Computed values

Compound  Space group  System  expt.  Theory  Result
Cu3VTe3Se  No. 160  -  -  r2SCAN+rVV10  crystallographic density Dx 6.05 g/cm³; energy relative to competing phases 2 meV/atom; E_coh 3.77 eV/atom
La4Ru  No. 141  -  -  PBEsol  crystallographic density Dx 6.75 g/cm³; energy relative to competing phases -6 meV/atom; D(EF) 1.18 per eV per atom
Sc2CoGeSi  No. 12  -  -  r2SCAN  crystallographic density Dx 5.05 g/cm³; energy relative to competing phases 3 meV/atom; E_coh 5.09 eV/atom; D(EF) 0.54 per eV per atom
CsYW2O8  C2/c  -  -  r2SCAN  crystallographic density Dx 7.22 g/cm³; energy relative to competing phases -4 meV/atom; E_coh 6.36 eV/atom
V3GaN  Cmcm  -  -  r2SCAN  crystallographic density Dx 6.64 g/cm³; energy relative to competing phases 4 meV/atom; E_coh 5.10 eV/atom; D(EF) 0.49 per eV per atom
lead(II) arsenate (Pb3(AsO4)2)  No. 14  -  density 7.8 g/cm³  r2SCAN  crystallographic density Dx 7.46 g/cm³; energy relative to competing phases -65 meV/atom; E_coh 4.29 eV/atom
CaMn(CO3)2  R-3  -  density 3.1 g/cm³ (kutnahorite)  r2SCAN+U  crystallographic density Dx 3.17 g/cm³; energy relative to competing phases -1 meV/atom
DyCu2Ga2  No. 129  -  -  r2SCAN  crystallographic density Dx 8.54 g/cm³; energy relative to competing phases 4 meV/atom; D(EF) 0.45 per eV per atom
Pd3Ag2S  No. 213  -  density 9.9 g/cm³ (coldwellite, calculated from X-ray cell)  r2SCAN  crystallographic density Dx 9.75 g/cm³; energy relative to competing phases -20 meV/atom; E_coh 3.73 eV/atom; D(EF) 0.39 per eV per atom
Co2Ta9S6  No. 189  -  -  PBEsol  crystallographic density Dx 10.88 g/cm³; energy relative to competing phases 6 meV/atom; D(EF) 0.57 per eV per atom
Sc2ZrO5  Cmc21  -  -  r2SCAN  crystallographic density Dx 4.02 g/cm³; energy relative to competing phases 22 meV/atom; E_coh 7.27 eV/atom
spinel tin nitride  -  -  density 7.42 g/cm³ (γ, spinel)  r2SCAN  crystallographic density Dx 7.42 g/cm³; energy relative to competing phases 89 meV/atom; E_coh 4.05 eV/atom
ZrRh2Cu  No. 225  no spin  -  r2SCAN+rVV10  crystallographic density Dx 10.05 g/cm³; E_coh 5.98 eV/atom; D(EF) 0.801 per eV per atom
NbRhP  No. 62  -  -  r2SCAN  crystallographic density Dx 8.85 g/cm³; energy relative to competing phases -59 meV/atom; E_coh 6.05 eV/atom; D(EF) 0.59 per eV per atom
Hf2S3  No. 12  -  -  r2SCAN  crystallographic density Dx 7.62 g/cm³; energy relative to competing phases 4 meV/atom; E_coh 6.10 eV/atom; D(EF) 0.40 per eV per atom
Cs3PbSb3  No. 8  -  -  r2SCAN+rVV10  crystallographic density Dx 5.16 g/cm³; energy relative to competing phases 47 meV/atom; E_coh 2.48 eV/atom; D(EF) 0.04 per eV per atom
Ni2Se  No. 129  -  -  r2SCAN  crystallographic density Dx 8.40 g/cm³; energy relative to competing phases 236 meV/atom; E_coh 3.95 eV/atom; D(EF) 0.85 per eV per atom
Y4BiSe2  No. 63  -  -  r2SCAN+rVV10  crystallographic density Dx 6.37 g/cm³; energy relative to competing phases 21 meV/atom; E_coh 5.10 eV/atom; D(EF) 0.45 per eV per atom
bixbyite indium oxide  -  no spin  In2O3 (D5_3, Ia-3): density 7.179 g/cm³; In2O3 (cubic, Ia-3): cohesive energy 2152 kJ/mol (atomization energy at 0 K)  r2SCAN+rVV10  crystallographic density Dx 7.10 g/cm³; E_coh 4.68 eV/atom
ScNiSn  No. 62  -  -  r2SCAN  crystallographic density Dx 6.85 g/cm³; energy relative to competing phases -1 meV/atom; E_coh 4.60 eV/atom; D(EF) 0.45 per eV per atom
Fe3HfO8  No. 71  -  -  r2SCAN  crystallographic density Dx 6.19 g/cm³; energy relative to competing phases 92 meV/atom; E_coh 5.52 eV/atom
Sr2PtCu  P21/m  -  -  r2SCAN  crystallographic density Dx 6.65 g/cm³; energy relative to competing phases 2 meV/atom; E_coh 3.83 eV/atom; D(EF) 0.36 per eV per atom
Ac2SnTe  R-3m  no spin  -  r2SCAN+rVV10  crystallographic density Dx 7.40 g/cm³; E_coh 4.78 eV/atom; D(EF) 0.119 per eV per atom
Mg8RuIr7F48  R-3  -  -  r2SCAN  crystallographic density Dx 5.31 g/cm³; energy relative to competing phases 0 meV/atom; E_coh 4.26 eV/atom
Hf3Te2  I4/mmm  -  -  vdW-DF3-opt2  crystallographic density Dx 10.78 g/cm³; energy relative to competing phases -12 meV/atom; D(EF) 0.48 per eV per atom
trivanadium heptoxide (V3O7)  No. 15  -  density 3.61 g/cm³  r2SCAN+U  crystallographic density Dx 3.59 g/cm³; energy relative to competing phases 1 meV/atom
Sb(TeO3)Cl  No. 62  -  -  r2SCAN+D4  crystallographic density Dx 5.03 g/cm³; energy relative to competing phases -17 meV/atom
Y4GaN3  No. 194  -  -  r2SCAN+rVV10  crystallographic density Dx 5.69 g/cm³; energy relative to competing phases 84 meV/atom; E_coh 5.99 eV/atom; D(EF) 0.22 per eV per atom
Sr2Ag2Sn  No. 15  -  -  r2SCAN  crystallographic density Dx 6.09 g/cm³; energy relative to competing phases 10 meV/atom; E_coh 3.00 eV/atom; D(EF) 0.16 per eV per atom
CsLiUF8  No. 82  -  -  r2SCAN  crystallographic density Dx 4.50 g/cm³; energy relative to competing phases 42 meV/atom; E_coh 4.73 eV/atom
Mg3Ag6In  P21/m  -  -  r2SCAN  crystallographic density Dx 7.65 g/cm³; energy relative to competing phases 15 meV/atom; E_coh 2.62 eV/atom; D(EF) 0.24 per eV per atom
CdIn2F4  No. 139  -  -  r2SCAN+rVV10  crystallographic density Dx 5.43 g/cm³; energy relative to competing phases 174 meV/atom; E_coh 3.45 eV/atom